Simulation summary

Crystal & Symmetry & Case & Theory & Result & experiment \\
\hline
SrCaPb2S4 & Imma & - & HSE & calculated density 5.323 g cm⁻³; average nearest-neighbour interatomic distance 2.937 Å; lattice constant a 8.385 Å; b-axis lattice constant 8.405 Å; unit-cell edge length c 11.87 Å; average nearest-neighbor distance at the 6-coordinate S site 2.968 Å & - \\
Ag$_2$CuAl$_3$ & P3m1 & - & r²SCAN & calculated density 6.423 g cm⁻³; average nearest-neighbour interatomic distance 2.684 Å; lattice constant a 2.874 Å; unit-cell edge length c 13.02 Å; mean radius of the first coordination shell around the aluminum site 2.795 Å & - \\
Cs3TcO4 & I-42m & - & HSE & calculated density 4.696 g cm⁻³; average nearest-neighbour interatomic distance 2.244 Å; lattice constant a 6.681 Å; unit-cell edge length c 8.883 Å; average nearest-neighbor distance at the 4-coordinate Tc site 1.796 Å & - \\
body-centered cubic Ar & - & - & HSE06+D3 & calculated density 1.534 g cm⁻³ & Ar (solid, Fm-3m): density 1.77 g/cm³ (solid) \\
Sn$_5$Se$_4$Te & Immm & - & r²SCAN & calculated density 6.088 g cm⁻³; average nearest-neighbour interatomic distance 3.014 Å; lattice constant a 4.305 Å; b-axis lattice constant 6.109 Å; unit-cell edge length c 21.51 Å; average nearest-neighbor distance at the 6-coordinate Sn site 3.048 Å & - \\
Cs$_3$ScBr$_6$ & Fm$\bar{3}$m & - & r²SCAN & calculated density 3.523 g cm⁻³; average nearest-neighbour interatomic distance 3.043 Å; lattice constant a 12.03 Å; average nearest-neighbor distance at the 6-coordinate Sc site 2.647 Å & - \\
SrMgZn$_2$In$_2$ & P$\bar{3}$m1 & - & r²SCAN & calculated density 5.516 g cm⁻³; average nearest-neighbour interatomic distance 2.875 Å; lattice constant a 4.628 Å; unit-cell edge length c 7.665 Å; average nearest-neighbor distance at the 7-coordinate Zn site 2.920 Å & - \\
TiPdSi & P4/nmm & - & r²SCAN & calculated density 6.710 g cm⁻³; average nearest-neighbour interatomic distance 2.499 Å; lattice constant a 3.684 Å; unit-cell edge length c 6.650 Å; average nearest-neighbor distance at the 8-coordinate Ti site 2.638 Å & - \\
CuScBrI$_3$ & P1 & - & r2SCAN+rVV10 & calculated density 4.340 g cm⁻³; average nearest-neighbour interatomic distance 2.543 Å; lattice constant a 5.934 Å; b-axis lattice constant 6.188 Å; unit-cell edge length c 7.306 Å; average nearest-neighbor distance at the 2-coordinate Cu site 2.539 Å & - \\
BaSrZrTiO6 & P4mm & - & r²SCAN & calculated density 5.650 g cm⁻³; average nearest-neighbour interatomic distance 2.157 Å; lattice constant a 4.081 Å; unit-cell edge length c 8.120 Å; average nearest-neighbor distance at the 8-coordinate Sr site 2.821 Å & - \\
TlSbSe & Cm & - & r2SCAN+rVV10 & calculated density 6.983 g cm⁻³; average nearest-neighbour interatomic distance 2.701 Å; lattice constant a 14.76 Å; b-axis lattice constant 4.308 Å; unit-cell edge length c 6.486 Å; lattice parameter β (conventional cell) 110.9 degrees & - \\
Mn2 Nb1 W1 & P4/mmm & P4/mmm ordered phase, 67% dissimilar pairs & r²SCAN & calculated density 11.75 g cm⁻³; average nearest-neighbour interatomic distance 2.602 Å; lattice constant a 6.019 Å; unit-cell edge length c 6.033 Å & - \\
Ta$_5$Re$_3$ & P4/mmm & - & r²SCAN & calculated density 18.28 g cm⁻³; average nearest-neighbour interatomic distance 2.754 Å; lattice constant a 3.198 Å; unit-cell edge length c 13.00 Å; average nearest-neighbor distance at the 8-coordinate Re site 2.757 Å & - \\
GaB$_4$N$_3$P$_2$ & R3m & - & r²SCAN & calculated density 3.858 g cm⁻³; average nearest-neighbour interatomic distance 1.724 Å; lattice constant a 2.980 Å; unit-cell edge length c 36.41 Å; average nearest-neighbor distance at the 4-coordinate Ga site 1.895 Å & - \\
MgCl$_2$ & Fm$\bar{3}$m & - & r²SCAN & calculated density 2.507 g cm⁻³; average nearest-neighbour interatomic distance 2.736 Å; lattice constant a 6.318 Å; average nearest-neighbor distance at the 4-coordinate Cl site 2.736 Å & MgCl2 (R-3m): density 2.325 g/cm³ (298 K) \\
Pb2MgZnTe4 & Pm & - & HSE & calculated density 5.510 g cm⁻³; average nearest-neighbour interatomic distance 2.794 Å; lattice constant a 7.067 Å; b-axis lattice constant 4.497 Å; unit-cell edge length c 9.621 Å; lattice parameter β (conventional cell) 90.17 degrees & - \\